DFT results

r2SCAN+rVV10//rev-vdW-DF2 predicts that CH2CCH* + O* → CH2CC* + OH* on Mo(111) (remark: not checked against measurements) has a reaction energy (each species adsorbed separately) of 0.24 eV. rev-vdW-DF2//r2SCAN+rVV10 predicts that the reaction O-H* + Ti(NMe2)4 → O-Ti(NMe2)3* + HNMe2 (Ti(NMe2)4 = tetrakis(dimethylamido)titanium) at a full inhibitor layer of acetic acid (bound by AcOH + OH* → C2H3O2* + H2O; 3.4 per nm²) on a-SiO2 with a surface OH coverage of 4.1 per nm² (lateral cell area: 1.45 nm²) (remark: not checked against measurements; one patch of a glass that a learned potential made; the slab has a lower form) has a reaction energy (from the separated reactants to the adsorbed products) of -0.27 eV and a reaction energy (from the separated reactants to the separated products) of -0.28 eV. ωB97M-V//r2SCAN+rVV10 predicts that the reaction Mg(C5H5)2(g) + H* → MgC5H5* + C5H6(g) (exchange with a surface group; the molecule's C atom bonds to the surface group's H atom, and the rest of the molecule stays on the surface) at a surface N adatom on H-passivated AlN(0001) (2×2) surface with N adatoms (1.00 nm² slab cell) (remark: not checked against measurements) has a reaction energy (from the separated reactants to the separated products) of 0.51 eV, a reaction energy (from the separated reactants to the adsorbed products, before desorption) of -0.26 eV and a desorption energy of the gaseous product of 0.76 eV. r2SCAN+rVV10//rev-vdW-DF2 gives the reaction Al(EtCp)(CH3)* → Al(CH3)* + (EtCp)* on Al-terminated RuAl(100) (remark: this method puts whole depositions too far uphill) a reaction energy (each species adsorbed separately) of 0.60 eV. rev-vdW-DF2//r2SCAN+rVV10 predicts that the etch step (*N)2(*NH)SiF + PF5(g) → (*N)2SiF2···*NH(PF4) (PF5 adding across the Si-N back bond (to *NH)) on β-Si3N4(0001) with surface group densities of 6.0 nm⁻² for NH2 and 6.0 nm⁻² for NH (periodic slab with a lateral area of 1.50 nm²) (remark: not checked against measurements; other bonds change too) has a reaction energy (from the separated reactants to the product) of 3.54 eV. optB88-vdW//r2SCAN+rVV10 predicts that the reaction Ru(acac)3 → Ru(acac)2* + acac* (Ru(acac)3 = tris(acetylacetonato)ruthenium) on a-TiO2 with a surface OH coverage of 4.1 per nm² (lateral cell area: 1.46 nm²) (remark: not checked against measurements; one patch of a glass that a learned potential made) has a reaction energy (from the separated reactants to the adsorbed products) of -1.10 eV. rev-vdW-DF2 predicts that NHNH(a) → NHN(a) + H(a) on HfN(100)-Hf/N (remark: not checked against measurements; the program warned about an electronic state) has a reaction energy (each species adsorbed separately) of 0.34 eV. rev-vdW-DF2//r2SCAN+rVV10 gives the reaction Ru(EtCp)2 → C14H17Ru* + H* (by C-H scission; Ru(EtCp)2 = bis(ethylcyclopentadienyl)ruthenium) at a full inhibitor layer of thiophene (bound by thiophene → C4H4S*; 2.5 per nm²), less one molecule per cell, on clean Ru(0001) (lateral cell area: 1.57 nm²) (remark: not checked against measurements) a reaction energy (from the separated reactants to the adsorbed products) of -0.52 eV. optB88-vdW//rev-vdW-DF2 gives SiCl2F* → SiClF* + Cl* on the Si-terminated CoSi2(111) surface (remark: not checked against measurements) a reaction energy (each species adsorbed separately) of 0.23 eV. r2SCAN+rVV10 gives the etch step (*Ge)GeH3 + H(g) → *Ge• + GeH4(g) (H• breaking the last Ge-Ge back bond; once the site has reacted with 2 H2) on Ge(100)-(2×1), with one H on each dimer atom (1.28 nm² cell) (remark: not checked against measurements; may include the relief of strain in an etched pit) a reaction energy (from the separated reactants to the separated products) of -1.40 eV, a reaction energy (from the separated reactants to the adsorbed products, before desorption) of -1.67 eV and a desorption energy of the gaseous product of 0.26 eV. optB88-vdW//rev-vdW-DF2 gives the reaction SiH3N(CH3)2* → SiH2N(CH3)2* + H* on Si-terminated HfSi(210) (axes b < c < a) (remark: not checked against measurements) a reaction energy (each species adsorbed separately) of -0.17 eV. rev-vdW-DF2//r2SCAN+rVV10 predicts that the reaction [C6H6N]* + Hf(MeCp)2Me(OMe) → Me* + [C6H6N]Hf(MeCp)2(OMe) (Hf(MeCp)2Me(OMe) = methoxo(methyl)bis(methylcyclopentadienyl)hafnium) at a full inhibitor layer of aniline (bound by aniline → C6H6N* + ½ H2; 5.4 per nm²), less one molecule per cell, on bare Cu(111) (1.48 nm² cell) (remark: not checked against measurements; a surface atom is drawn up, over an unknown barrier) has a reaction energy (from the separated reactants to the adsorbed products) of 0.79 eV. RPBE//rev-vdW-DF2 gives Ti(NH2)I2(ad) → Ti(HI)(NH)I(ad) on TiN(100) (N/Ti-terminated) (remark: this method puts whole depositions too far uphill) a reaction energy (each species adsorbed separately) of 2.04 eV. HSE06-D3(BJ)//r2SCAN+rVV10 gives the ligand transfer F* + Al(CH3)3 → CH3* + AlF(CH3)2, which hands CH3 to the added Zr atom (originally bonded to 6 F) on β-ZrF4(100) with one added ZrF4 unit (lateral cell area of 1.54 nm²) (remark: not checked against measurements; the product has a lower form) a reaction energy (from the separated reactants to the separated products) of 0.84 eV and a desorption energy of the gaseous product of 2.42 eV. optB88-vdW//rev-vdW-DF2 predicts that the reaction TaNF* → TaF* + N* on N-terminated ε-TaN(10-11) (remark: this method puts whole depositions too far uphill) has a reaction energy (each species adsorbed separately) of 0.90 eV. RPBE//rev-vdW-DF2 gives the reaction CNH* → CN* + H* on Al-terminated θ-CuAl2(001) (remark: not checked against measurements; the surface itself rearranges) a reaction energy (each species adsorbed separately) of 0.00 eV. optB88-vdW//rev-vdW-DF2 gives the reaction IrH(PF3)* → IrH* + PF3* on Si-terminated IrSi(011) (axes b < a < c) (remark: this method puts whole depositions too far uphill) a reaction energy (each species adsorbed separately) of 1.03 eV. r2SCAN+rVV10 predicts that the etch step *AuCl2 + *Cl → AuCl3(g) (the Au is an adatom, and takes Cl from the terrace) on Au(111) + 5.2 Cl nm⁻² (terrace) (lateral cell area of 1.16 nm²) (remark: not checked against measurements) has a reaction energy (to the separated products) of 3.59 eV, a reaction energy (to the adsorbed products, before desorption) of 0.73 eV and a desorption energy of the gaseous product of 2.86 eV. rev-vdW-DF2 predicts that NH3* + Cl* → NH2* + HCl* over the Ni-terminated δ-Ni2Si (100) surface (cell axes b < a < c) (remark: not checked against measurements) has a reaction energy (each species adsorbed separately) of 1.23 eV. optB88-vdW//r2SCAN+rVV10 gives the reaction Ru(PhEt)(Et-chd) → C16H21Ru* + H* (by C-H scission; Ru(PhEt)(Et-chd) = (1-ethyl-1,4-cyclohexadiene)(ethylbenzene)ruthenium) on clean W(110) (lateral cell area: 1.13 nm²) (remark: not checked against measurements) a reaction energy (from the separated reactants to the adsorbed products) of -5.02 eV. r2SCAN+rVV10//rev-vdW-DF2 gives Ti(CH3CH(CH2)CH3)(CH3)Cl2* → Ti(CH3)Cl2* + CH3CH(CH2)CH3* on the Al-terminated Al3Ti(110) surface (remark: this method puts whole depositions too far uphill; may include the slab's own magnetism) a reaction energy (each species adsorbed separately) of 0.17 eV. r2SCAN on r2SCAN+rVV10 geometries gives the reaction Y-O + H2O → Y-OH + H-O of one molecule with one Y-O bond in amorphous Y2Si2O7 network (at one 2.26 Å bond picked for a low product, with the attacked Y bonded to 8 O, and the leaving O to 1 Si and 2 Y at angles of 98° and 141° to the bond) (remark: the same calculation in r2SCAN+rVV10 missed its lab check on reaction energies; a learned potential made the glass; other bonds change too; the search is unsure in glasses with a metal; the attacked bond doesn't fully break) a reaction energy (from the free gas and the empty glass, negative if favourable) of -1.49 eV. r2SCAN+rVV10 gives the reaction Si-O + HCl → Si-Cl + H-O of one molecule with one Si-O bond in amorphous Si2N2O network (lowest of all such bonds tested) (remark: this method missed its lab check on reaction energies; a learned potential made the glass; the attacked bond doesn't fully break) a reaction energy (from the free gas and the empty glass, negative if favourable) of -0.33 eV. rev-vdW-DF2//r2SCAN+rVV10 gives the reaction Zn (adatom) + Ga (top layer) → Zn (top layer) + Ga (adatom) (an adatom's exchange into the top layer) on GaAs(110) surface without adsorbates (1.35 nm² slab cell) (remark: not checked against measurements) a reaction energy of 0.08 eV. PBE0-D3(BJ) on r2SCAN+rVV10 geometries predicts that the reaction C=C + HF → C(F)-CH of one molecule with one C=C bond in hydrogen-containing amorphous carbon (36 at.% H, cell formula C96H54) (at one 1.34 Å bond picked for a low transition state, with the attacked C bonded to 3 C, and the double bond's other C to 1 H and 2 C at angles of 116° and 128° to the bond) (remark: the same calculation in r2SCAN+rVV10 missed its lab check on reaction energies; the glass is a bond-switching model) has a reaction energy (from the free gas and the empty glass, negative if favourable) of -0.70 eV. r2SCAN+rVV10//rev-vdW-DF2 gives *SiClI3 → *SiI3 + *Cl on t-MoSi2(112) (tetragonal phase, Si-terminated) (remark: not checked against measurements; an adsorbate has partly split) a reaction energy (each species adsorbed separately) of -0.58 eV. r2SCAN+rVV10//rev-vdW-DF2 gives C2H5* → CH3CH* + H* on the Si-terminated Mo3Si(110) surface (remark: not checked against measurements) a reaction energy (each species adsorbed separately) of 0.67 eV. rev-vdW-DF2 on r2SCAN+rVV10 geometries gives the reaction Si-C + H2O → Si-OH + H-C of one molecule with one Si-C bond in amorphous SiOC (9 at.% C, no H, modeled as Si42C10O64) (single typical site, bond length 1.87 Å, target Si coordination: 2 O and 2 C, leaving C coordination: 4 Si, angles to the bond at C: 101°, 105°, 127°) (remark: the same calculation in r2SCAN+rVV10 missed its lab check on reaction energies; the glass is a bond-switching model) a reaction energy (from the free gas and the empty glass, negative if favourable) of 1.35 eV. r2SCAN+rVV10//rev-vdW-DF2 predicts that the reaction Rh(CH2CHCHCH2)(Cp)* → Rh(Cp)* + CH2CHCHCH2* on Rh(211) (remark: this method puts whole depositions too far uphill; the slab's lower magnetic state isn't used) has a reaction energy (each species adsorbed separately) of -1.50 eV. rev-vdW-DF2 gives CCHCHCO* → CHCHC* + CO* on Ni(111) (remark: not checked against measurements) a reaction energy (each species adsorbed separately) of -0.67 eV. optB88-vdW//rev-vdW-DF2 predicts that *SiI3N(CH3)2 → *N(CH3)2 + *SiI3 on the Si-terminated (10-12) facet of NbSi2 (remark: not checked against measurements) has a reaction energy (each species adsorbed separately) of -1.25 eV. HSE06-D3(BJ)//r2SCAN+rVV10 with a ωB97M-V cluster correction predicts that the etch step (*Ge)SiF3 + *Ge-F → *Ge + *Ge + SiF4(g) (SiF4 leaving, with a neighbour's F; once the site has reacted with 2 F2; Ge in place of two of the site's Si neighbours) on Si(100)-(2×1) surface with every surface dimer terminated by one F per atom (lateral cell area of 1.18 nm²) (remark: not checked against measurements) has a reaction energy (to the adsorbed products, before desorption) of -0.28 eV.